A nearest-neighbor Sr(Hf)–V(O) pair in ordered Hf0.5Zr0.5O2 (Pc) (polar orthorhombic phase, Hf and Zr in alternate (001) planes, charge -1, spin 1/2, on the O site with 2 Hf and 1 Zr at a mean 2.11 Å, about C1 symmetry, nucleus: Zr with 7 O at 2.04 to 2.27 Å, 3.53 Å from the atom with the most spin) was studied in DD-PBE0 on HSE06 geometries (remark: the isotropic part lacks core polarization), where its ⁹¹Zr dipolar hyperfine term T (A∥ = a_iso + 2T) equals -0.69 MHz.
A nearest-neighbor Nb(Zr)–F(i) pair in monoclinic ZrO2 (charge +1, spin 1/2, about C1 symmetry, nucleus: Zr with 7 O at 2.05 to 2.28 Å, 4.27 Å from the atom with the most spin) was studied in HSE06 hybrid DFT (remark: a lower, rearranged state exists; the isotropic part lacks core polarization), where its ⁹¹Zr dipolar hyperfine term T (A∥ = a_iso + 2T) equals -2.55 MHz.